Computed values

the reaction AlH3(N(CH3)3)* → AlH2(N(CH3)3)* + H* on Al/Sc-terminated Al3Sc(111) precovered with 2.5 (MeCp) per nm² (cell cross-section 2.03 nm^2) was studied in harmonic transition-state theory on rev-vdW-DF2 (remark: this method missed its lab check on clean surfaces' barriers; the surface itself rearranges; the layer rearranges into a higher form than its reference, and a lower one may exist; it may split as it lands; may include a further rebuilding of the surface; may be too fast, as any rise to the separated fragments isn't counted), where its log10 k_fwd (s⁻¹) at 200 °C equals 9.4, its log10 k_fwd (s⁻¹) at 300 °C equals 9.8 and its log10 k_fwd (s⁻¹) at 400 °C equals 10.2.
Within r2SCAN+rVV10, lanthanum-doped HfO2 in the polar Pca2_1 phase, La on 6.25% of cation sites with compensating V_O on 1.56% of O sites ((111) film biaxially strained by -2%, one Hf30La2O63 SQS, P reversal in 32 f.u., lowest path found, path unconstrained) (remark: not checked against measurements) is found to have a ferroelectric switching energy barrier of 45.5 meV per formula unit.
Within HSE06+D3(BJ)//r2SCAN+rVV10, a single Ti adatom on α-cristobalite SiO2(101) with 2.4 OSiMe3 and 2.4 OH per nm² (without surface reaction) (remark: the same calculation in r2SCAN+rVV10 missed its lab check; may include a change of the surface itself; an atom lies within the surface) is found to have an energy gain on adsorption of an isolated atom, E(slab) + E(free atom) − E(adatom/slab) of 0.59 eV.
the reactant complex of the gas-phase abstraction Ir(acac)(cod) + CH3 → Ir(cyclo[CH2CH2CHCHCH2CHCHCH])(acac) + CH4 (doublet; acac: acetylacetonate, cod: 1,5-cyclooctadiene) was studied in ωB97M-V//ωB97X-D3(BJ) (remark: not checked against measurements), where its relative enthalpy ΔH at 298 K (isolated reactants taken as zero) equals -75.9 kJ mol⁻¹.
A W atom (bonded to 6 F, and to O of the surface) of intact adsorbed WF6 on AlN(10-10) with one OH adsorbed at each top-layer Al site and one H at each top-layer N site (surface coverage 1.08 nm⁻²) was studied in HSE06 ΔSCF on r2SCAN+rVV10 geometries (remark: not checked against measurements; the surface is metastable, as it has a lower form; partly dissociated, with a bond stretched by over 18%; at best metastable, as a reacted form is lower; a bond of the surface opens; less sure, as electrons probably drifted into a level that the hole pulls down; less sure for a transition metal in a compound), where its W 4f7/2 core-level shift with respect to W bound to 6 F atoms in gaseous WF6 equals -3.60 eV.
The band of the bend of OH bonded to Ga and In (one mode per cell) at the reacting site before the step O-H* + ZnEt2 → O-ZnEt* + C2H6 on amorphous InGaZnO4 with 6.9 OH/nm² (supercell cross-section 1.2 nm²) was studied in r2SCAN+rVV10 (remark: not checked against measurements; one small patch, and a learned potential made the glass), where its IR intensity per cell with the field normal to the surface equals 7.8 km/mol.
the transition state of the gas-phase oxidative addition Ru(C2H5)Cp(CO) + HBr → RuH(C2H5)CpBr(CO) (singlet-state reaction) was studied in ωB97X-D3(BJ), where its imaginary-mode wavenumber (magnitude) equals 635 cm⁻¹ and its Hirshfeld group charge Q of the atoms originating from the first reactant equals -0.15 e.
Within RPBE + transition-state theory with a kT/h prefactor, a regular Zr-O bond near the interface of orthorhombic Hf0.5Zr0.5O2(100) on amorphous SiO2 (0.6 Å into the orthorhombic Hf0.5Zr0.5O2 from interface 1, total charge 0, reaction: Zr-O + H2O → Zr-OH + H-O) (remark: one path at one site in one model; a route with other bond changes is lower; not checked against measurements) is found to have a log10 of the ZPE-corrected reverse rate constant in s⁻¹ at 125 °C of 7.1 and a log10 of the ZPE-corrected reverse rate constant in s⁻¹ at 400 °C of 9.7.
A Ga atom (bonded to 5 O; to 6 O without the defect; 2.10 Å from the defect) at an O vacancy (charge 0; the missing O was bonded to 2 In and 2 Ga; nearest metals In at 1.8 Å, Ga at 2.1 Å, Ga at 2.1 Å, In at 2.6 Å and Ga at 3.3 Å) in amorphous indium-gallium oxide (1:2 In:Ga) was studied in LAK on r2SCAN geometries (remark: such values missed their lab check; a learned potential made the glass), where its quadrupole interaction constant C_Q of the ⁷¹Ga nucleus equals -20.5 MHz.
Within r2SCAN ΔSCF, a Ga atom (neighbours O at 1.84, 1.90 and 1.90 Å; H at 1.59 Å; nearest metal Ga at 2.95 Å; 1.59 Å from the defect) at an O vacancy holding one H (charge +1; as H on metal; the missing O was bonded to 1 Ga and 3 Zn; nearest metals Ga at 1.9 Å, Zn at 2.1 Å, Zn at 2.7 Å, Ga at 2.8 Å and Zn at 3.1 Å) in amorphous Ga-Zn oxide (Ga:Zn = 1:1) (remark: not checked against measurements; a learned potential made the glass; without the cell's charged background, about 0.2 eV higher per unit of positive charge) is found to have a Ga 2p chemical shift in binding energy, referenced to the average of all Ga sites in the defect-free film of 0.56 eV.
Sn substituted at the Ru position in non-crystalline Ru70Ta30 (site average) was studied in RPBE on r2SCAN geometries (remark: the same calculation in r2SCAN missed its lab check; a learned potential made the glass; other atoms move most in some hops; sites were chosen for an easy hop of the host's atom), where its relative activation energy for vacancy hopping vs Ru (barrier difference less binding) equals -0.92 eV.
a bilayer of GaSe-type GaInS2 (S-In-Ga-S from the bottom) on GaSe-type GaInS2 (S-Ga-In-S from the bottom) midway between AbbA BaaB and AbbA CbbC stacking (sites lettered from the bottom, anions in capitals) was studied in HSE06-D3(BJ) on r2SCAN+rVV10 geometries (remark: not checked against measurements; sensitive to the layer spacing, which this method didn't relax), where its relative stacking energy (reference: AbbA BaaB) equals 21.36 meV per unit cell.